TPSSh run on C₂₀H₁₀N₄S₂ (P-1) finished: calculated E_g = 1.1 eV